compound; case; method; result
Ni(CH3C(O)CHC(CH2)O)(acac) adsorbed on Ni/Si-terminated NiSi(010) (axes b < a < c); acac: acetylacetonate; rev-vdW-DF2; "longest intra-adsorbate C-O bond length 1.33 Å; longest intra-adsorbate Ni-O bond length 2.01 Å"
Cu(acac) adsorbed on Al/Cu-terminated η2-CuAl(001) (axes b < c < a); acac: acetylacetonate; rev-vdW-DF2; longest intra-adsorbate C-O bond length 1.45 Å